First-principles data

* InGaZnO4 with an amorphous structure, In atom (bonded to 6 O; 3.52 Å from the defect) at interstitial H (charge -1; as H on metal; nearest metals Ga at 1.7 Å, Zn at 1.7 Å, Zn at 2.8 Å, Ga at 3.1 Å and Zn at 3.2 Å): r²SCAN (remark: such values missed their lab check, which had only other elements; a learned potential made the glass; usually not the lowest form at this charge) QCC C_Q for In-115 -210 MHz, EFG asymmetry parameter η 0.64
* amorphous In-Ga-Zn oxide (In:Ga:Zn = 1:3:6), In atom (bonded to 5 O; 2.54 Å from the defect) at interstitial H (charge +1; as a hydroxyl; nearest metals Zn at 2.5 Å, In at 2.5 Å, Zn at 2.8 Å, In at 2.8 Å and Zn at 2.8 Å): LAK on r2SCAN geometries (remark: such values missed their lab check, which had only other elements; a learned potential made the glass) QCC C_Q for In-115 232 MHz
* substitutional nitrogen impurity (N_O) in amorphous In-Ga-Zn-O of composition In:Ga:Zn = 3:2:1, threefold O site in the pristine host, with Ga at 1.84 Å and In at 2.08 and 2.11 Å: HSE (remark: a learned potential made the glass; not checked against measurements, and a related check on crystals missed; one site in one model) reaction energy ΔE for V_O (charge 0) + ½N2 → filled site (charge -1) with E_F at the conduction band minimum (negative if favourable) 0.96 eV, reaction energy ΔE for V_O (charge +2) + ½N2 → filled site (charge -1) with E_F at the conduction band minimum (negative if favourable) 1.59 eV
* γ-titanium aluminide, single-crystalline, (100) top surface, I ∥ [010], specularity parameter p = 0 at all surfaces: r2SCAN + a Boltzmann size-effect model (remark: not checked against measurements; its bulk resistivity comes from a calculation that missed its lab check) 295 K resistivity of a square nanowire, 5 nm × 5 nm cross-section 27.0 μΩ cm, 295 K resistivity of a square nanowire, 10 nm × 10 nm cross-section 20.5 μΩ cm, 295 K resistivity of a square nanowire, 20 nm × 20 nm cross-section 17.2 μΩ cm
* clean (-111)-oriented slab of monoclinic HfO2, etch step *Hf + *OH + HF(g) → *Hf-F + H2O(g) (HF turning OH into H2O; once the site has reacted with 1 HF), surface area of 1.31 nm² per cell: RPBE//r2SCAN+rVV10 (remark: not checked against measurements) adsorption energy before reaction (negative if bound) -0.28 eV, ΔE_r from isolated reactants to desorbed products -0.35 eV, reaction energy from the separated reactants to the adsorbed products, before desorption -0.55 eV, E_des(product) 0.20 eV
* amorphous gallium zinc oxide with an atomic Ga:Zn ratio of 2:1, O atom (bonded to 2 Ga and 1 Zn at 1.85 to 1.99 Å), non-defective cell, melt-quench realization 2: LAK on r2SCAN geometries (remark: such values missed their lab check; a learned potential made the glass) oxygen-17 quadrupolar coupling C_Q 5.12 MHz
* asymmetric 46.4° grain boundary (12 -11 5)/(16 -3 -5) (Σ29) in fcc Rh: GGA-PBEsol (remark: not checked against measurements) interfacial energy of the grain boundary 1.73 J m⁻²
* amorphous SiO2 with 4.1 OH per nm², etch step (*O)SiF3 + H2S(g) → *OH + SiF3(SH)(g) (H2S breaking the last Si-O back bond; once the site has reacted with 2 HF), at the Si that starts bonded to F at 1.56, F at 1.57, F at 1.57 and O at 1.60 Å, whose 1.60 Å bond breaks, 1.45 nm² cell: HSE06-D3(BJ)//r2SCAN+rVV10 with a CCSD(T) cluster correction (remark: not checked against measurements; one patch of a glass that a learned potential made; one site of one small amorphous model; the surface is metastable, as it has a lower form) reactant adsorption energy (negative if bound) -0.42 eV, relative energy of the separated products (separated reactants = 0) 1.03 eV, reaction energy from separated reactants to adsorbed products 0.51 eV
* amorphous Ga-Zn oxide (Ga:Zn = 1:1), Zn atom (neighbours O at 1.93, 1.94 and 1.97 Å; nearest metal Ga at 3.09 Å; 1.9 Å from the defect) at an O vacancy (charge +1; the missing O was bonded to 2 Ga and 1 Zn; nearest metals Ga at 1.9 Å, Zn at 1.9 Å, Ga at 2.5 Å, Zn at 3.0 Å and Ga at 3.4 Å): LAK on r2SCAN geometries (remark: not checked against measurements; a learned potential made the glass; the isotropic part lacks core polarization; this form is never the stable one in HSE06) contact hyperfine coupling to the Zn-67 nucleus 91.0 MHz, principal ⁶⁷Zn HFCC (smallest in magnitude) 82.0 MHz, principal ⁶⁷Zn hyperfine coupling constant of intermediate magnitude 85.0 MHz, largest-magnitude principal component of the zinc-67 hyperfine interaction 107 MHz
* clean tungsten (110) surface, reaction Hf(NMe2)4 → Hf(NMe2)3* + NMe2* (Hf(NMe2)4 = tetrakis(dimethylamido)hafnium) at a full inhibitor layer of 1,3-dimethylimidazol-2-ylidene (bound by IMe → C5H7N2* + ½ H2; 3.4 per nm²), less one molecule per cell,, 1.48 nm² supercell, gas pressure 10 Pa: transition-state theory on optB88-vdW//r2SCAN+rVV10 (remark: not checked against measurements; with estimated vibrations) base-10 logarithm of the unimolecular rate constant from the adsorbed state in s⁻¹ at 250 °C -12.1
* CHCHCHCC/Al-terminated RuAl(100) with an Cl precoverage of 5.6 nm⁻², in-plane cell area 1.07 nm²: optB88-vdW//rev-vdW-DF2 (remark: the same calculation in rev-vdW-DF2 missed its lab check on clean surfaces; the surface itself rearranges; the search may have missed a lower arrangement of the layer) formation energy referenced to gas-phase CH4 and H2 6.77 eV, adsorption energy relative to that on the clean surface (positive = destabilized) 0.09 eV
* SiF(CH3)2* → SiFCH3* + CH3* on Ru(0001): optB88-vdW//rev-vdW-DF2 (remark: the same calculation in rev-vdW-DF2 missed its lab check) activation energy from the adsorbed reactant 0.24 eV
* Ga2O3 with an amorphous structure, Ga atom (bonded to 4 O at 1.83 to 1.87 Å) (the highest in coupling of 3 such), non-defective cell, melt-quench realization 4: LAK on r2SCAN geometries (remark: such values missed their lab check; a learned potential made the glass) ⁷¹Ga quadrupole coupling C_Q (eQV_zz/h) 31.0 MHz
* AlMe3 adsorbed on AlN(0001), with three F for every four top Al atoms, intact molecule, surface coverage 1.00 nm^-2: rev-vdW-DF2//r2SCAN+rVV10 (remark: not checked against measurements; the slab has an unscreened polarization field; a bond of the surface opens) ΔE_ads relative to ½ Al2(CH3)6(g) -2.42 eV
* Cl-passivated Si0.5Ge0.5(001)-(2×1) strained to the Si lattice constant (−2.0%), reaction H(g) + Cl* → HCl(g) (abstraction by a radical) at a surface Si atom, A = 2.36 nm² per surface cell: r2SCAN+rVV10 (remark: one random arrangement of the alloy) R(H-Cl) in the transition-state geometry, new bond 1.68 angstrom, d(Si–Cl) at the TS (bond cleaved) 2.20 angstrom, lower bound on the imaginary mode frequency at the first-order saddle point 690 cm-1
* adsorbate-free Mo(110), Ta atom (in C8H24N4Ta; bonded to 4 N, and to Mo of the surface) of the adsorbed product of the step Ta(NMe2)5 → Ta(NMe2)4* + NMe2*, surface concentration Γ = 0.89 nm⁻²: r2SCAN+rVV10 (remark: the product may have lower forms) minimum bond distance r_min(Ta–N) 2.05 angstrom, maximum Ta–N bond length 2.15 angstrom, interatomic distance of the Ta-Mo bond (adsorbate to substrate) 2.79 angstrom, z coordinate relative to the highest non-hydrogen atom of the slab without adsorbate 2.5 angstrom
* amorphous Al2O3 with 7.2 F per nm², surface F atom (bonded to Al, and to Al of the adsorbate; 0.6 Å below the adsorbate-free surface's top heavy atom; one of 2 alike) beside reacted AlMe3 (split into C2H6Al (on F) and CH3 (on Al)), coverage 0.90 per nm²: HSE06 ΔSCF on r2SCAN+rVV10 geometries (remark: its lab check passed, but had no case like this; one small patch, and a learned potential made the glass; the surface is metastable, as it has a lower form; other products may be lower) F 1s core ionization energy (relative to the vacuum level of the surface with no adsorbate, calibrated using one experimental peak) 693.64 eV
* clean copper (111) surface, reaction Ru(tmm)(CO)3 → Ru(CO)3* + tmm* (Ru(tmm)(CO)3 = tricarbonyl(trimethylenemethane)ruthenium) at a full inhibitor layer of hexanethiol (bound by HexSH → C6H13S* + ½ H2; 6.1 per nm²), A = 1.48 nm² per cell: rev-vdW-DF2//r2SCAN+rVV10 (remark: not checked against measurements; from a constrained structure, not a true saddle; the inhibitors move aside, over an unknown barrier) E_TS − E(separated reactants) 7.95 eV, E_a from the adsorbed state 8.18 eV, change in transition-state energy due to the inhibitor (inhibited − uninhibited, most favorable site on each) 7.95 eV
* H2O on clean monoclinic ZrO2(001), coverage 0.93 per nm², reacted: split into OH (on Zr) and H (on O), 1 O-H bond opened: ωB97M-V//r2SCAN+rVV10 (remark: the surface is metastable, as it has a lower form; other products may be lower) ΔE_ads, reactive, from the gas phase (exothermic < 0) -2.58 eV
* Sn-substituted 3C-SiC (F-43m, 1.56% of the C sublattice, dopant concentration 7.6×10²⁰ cm⁻³), neutral dopants arranged periodically, fixed undoped r2SCAN cell, without spin-orbit interaction: r²SCAN (remark: the same calculation in HSE06 missed its lab check; other states lie between the host-like edges) computed doped-minus-undoped band gap difference using the host-like band edges 0.115 eV
* diamond cubic Si [Fd-3m], Pt on Si's site next to interstitial O, charge -1, spin 1/2, about Cs symmetry, nucleus: Si with 4 Si at 2.36 to 2.37 Å, 5.92 Å from the atom with the most spin, mean of 2 alike: r2SCAN on HSE06 geometries (remark: sensitive to the k-mesh; rough, as it's sensitive to the k-mesh; the isotropic part lacks core polarization) ²⁹Si Fermi contact term -37.9 MHz, b(²⁹Si) (A∥ = a + 2b) -4.22 MHz
* aqueous [Cd(C2H4NO2)(H2O)4]⁺, octahedral, singlet, ligand bound by 1 amine N and 1 carboxyl O; ligand, in any protonation state: glycinate: B3LYP-D4/C-PCM with no outer waters bond distance between the cadmium centre and the carboxyl O donor atom 2.298 angstrom, d(Cd–N_amine) 2.303 angstrom, shortest Cd–O_w bond distance 2.342 angstrom, maximum Cd–O(water) bond length 2.398 angstrom
* gaseous AlH(iBu), name: hydrido(isobutyl)aluminium: B2GP-PLYP-D3(BJ)//ωB97X-D3(BJ) adiabatic ionization energy (AIE) 6.14 eV
* missing O atom near the interface of a SiO2 film on Si(001), 0.0 Å into the Si from interface 1, total charge 0, reaction: Si-Si + HF → Si-F + H-Si: HISS (remark: one path at one site in one model; an end point may not be fully relaxed; more than one step, with one saddle converged; the reactants have a lower arrangement; not checked against measurements) E_TS − E_IS 1.61 eV
* crystalline silicon (Fd-3m) with 2.3×10²⁰ cm⁻³ of aluminum impurities occupying 0.463% of the lattice sites, neutral dopants arranged periodically, fixed undoped r2SCAN cell, without spin-orbit interaction: TASK on r2SCAN geometries (remark: not checked against measurements) Fermi level position below the valence band maximum 0.125 eV, height of the conduction-band minimum (CBM) above the Fermi energy 1.114 eV
* Si(NH2)3-N(SiH3)2 cluster model of silicon nitride at the second transition state of HF-mediated Si–N bond hydrolysis in water, 3 further explicit waters, etchant at 1 mol/L, associative path; at this point: 2 H transfers: B3LYP-D4/C-PCM silicon–nitrogen separation along the bond to the leaving group 1.770 angstrom, imaginary-mode frequency ν_i (magnitude) 701 cm-1
* the aqueous cleavage of the Ga-P bond of Ga(OH)2(H2O)-PH2 (a cluster model of GaP) by HCl, 3 further explicit waters, etchant at 1 mol/L, its parts already together, a path on which the metal first binds the new group: r2SCAN-D4/SMD//B3LYP-D4 (remark: this method missed its lab check; the metal has fewer neighbors than in many solids, so may react far more easily than its film; the metal may hold too few waters; ωB97M-V's barriers on metals are below measured ones) free energy of activation ΔG_act (25 °C, max. rise from reactants or any prior minimum) 55.9 kJ mol⁻¹, log10 of the per-bond transition state theory rate in s⁻¹ at 25 °C with 1 M preformed etchant complex 3.0
* polar orthorhombic Hf0.5Zr0.5O2 whose cation sites are 3.12% Al and 3.12% Ga, with 1.56% of the O sites vacant to compensate, 0 GPa, Hf15Zr15AlGaO63 quasirandom supercell, single configuration, single domain, 1-axis on the long axis, 3-axis on the polarization vector as defined from cubic fluorite: DFT-LDA (remark: not checked against measurements) e33 -1.51 C/m2, e31 -1.17 C/m2, e32 -1.46 C/m2, e15 -0.26 C/m2, e24 1.01 C/m2
* amorphous indium gallium oxide with an atomic In:Ga ratio of 1:1, In atom (bonded to 5 O; to 6 O without the defect; 2.74 Å from the defect) at interstitial H (charge -1; as a hydroxyl; nearest metals Ga at 2.4 Å, In at 2.6 Å, In at 2.7 Å, Ga at 2.8 Å and Ga at 2.9 Å): r²SCAN (remark: such values missed their lab check, which had only other elements; a learned potential made the glass; the structure isn't a minimum in HSE06; metals trap two of the electrons, and in HSE06 such forms are almost never as stable as charge +1; includes a lasting rearrangement of the glass) QCC C_Q for In-115 -300 MHz, EFG asymmetry parameter η 0.53
* gaseous MoCpBr2⁺, triplet, cation of: dibromo(cyclopentadienyl)molybdenum: r2SCAN-D4//ωB97X-D3(BJ) (remark: the singlet is spin-contaminated, so the true gap is probably about twice this) triplet-to-singlet electronic energy change 0.25 eV
* short-circuited Al(001)/KNbO3(001)/Al(001) capacitor with a tetragonal P4mm film, 16 cation planes thick, ending in NbO2 below and KO above, fcc Al strained to fit the film, abrupt single-domain model, at the bottom electrode: TASK on r2SCAN+rVV10 geometries (remark: the same calculation in r2SCAN+rVV10 missed its lab check; an electrode reconstructed; sensitive to the k-mesh; carriers spilled into the film in r2SCAN+rVV10, so barriers and fields reflect a pinned band edge, not the interface; includes any change in the interface's bonding) ferroelectric modulation of the electron barrier height (polarisation away from minus towards the electrode) 0.07 eV
* gas-phase reaction AuMe(vtms) → AuMe + SiMe3(vinyl), vtms: vinyltrimethylsilane: a collision-limit estimate on ωB97M(2)//PBE0-D3(BJ) (remark: not checked against measurements) upper-bound log10 k(p→∞) at 200 °C, with k in s⁻¹ 2.8, upper-bound log10 k(p→∞) at 300 °C, with k in s⁻¹ 5.4, upper-bound log10 k(p→∞) at 400 °C, with k in s⁻¹ 7.2